DFT results

DFT (PBE) gives ordered Sc₀.₅Ga₀.₂₅Al₀.₂₅N (space group Pmm2, orthorhombic) a conduction-band effective mass of 0.82 m_e.
DFT (PBEsol) predicts that a sheet of CdBiS₂Cl has a conduction-band effective mass of 0.20 m_e.
DFT (PBEsol) gives cubic KTaO₃ a conduction-band effective mass of 0.39 m_e. As measured, it has an electron mass of 0.8 m_e (perovskite, density-of-states, Seebeck coefficient).
r2SCAN+rVV10 gives GaTaC₂ (space group P6₃mc, hexagonal) a conduction-band effective mass of 0.41 m_e.
DFT (PBE) gives ordered Mg₀.₇₅Zn₀.₂₅O (space group Imm2, orthorhombic) (+2% [100] uniaxial strain, lateral dimensions fixed) a conduction-band effective mass of 0.30 m_e.
PBE+D3(BJ) predicts that ScB₅N₆ (space group P6̄2m, hexagonal) has a conduction-band effective mass of 0.65 m_e.
DFT (PBEsol) predicts that ordered Cd₀.₂₅Mg₀.₇₅S₀.₇₅Te₀.₂₅ (space group P3m1, trigonal) has a conduction-band effective mass of 0.20 m_e.
DFT-LDA gives Cd₄Zn₂S₃Se₃ (space group P3m1, trigonal) a conduction-band effective mass of 0.06 m_e.
DFT (r2SCAN) predicts that Y₃GeN₃O₂ (space group Fmm2, orthorhombic) ((001) biaxial strain, ε = +1.5%) (remark: doubtful) has a conduction-band effective mass of 0.71 m_e.
DFT (r2SCAN) predicts that Hf₂GeO₆ (space group P3̄m1, trigonal) (remark: doubtful) has a conduction-band effective mass of 0.94 m_e.
DFT (PBEsol) predicts that 3C-SiC ((001) biaxial strain, ε = +1.5%) has a conduction-band effective mass of 0.29 m_e. In experiments on unstrained SiC (3C, F-43m), the electron mass is 0.32 m_e (conductivity).
revPBE gives Ge2CO6 (space group C222) a conduction-band effective mass of 0.48 m_e.
DFT (PBE) predicts that ZrSi₃O₈ (space group Fmm2, orthorhombic) (-3% [001] uniaxial strain, lateral dimensions fixed) has a conduction-band effective mass of 0.69 m_e.
r2SCAN+rVV10 gives PbCdSSe (space group R3m, rhombohedral) ((0001) biaxial strain, ε = -1.5%) (remark: doubtful) a conduction-band effective mass of 0.31 m_e.
DFT (PBE) gives a sheet of ordered Hf₀.₅Zr₀.₅S₂ (uniaxial strain of +3% in the sheet plane, transverse to the shortest primitive vector) (remark: doubtful) a conduction-band effective mass of 0.46 m_e.
PBE+D3(BJ) predicts that ordered MoS₀.₅SeTe₀.₅ (space group P3m1, trigonal) ((0001) biaxial strain, ε = +0.75%) has a conduction-band effective mass of 0.60 m_e.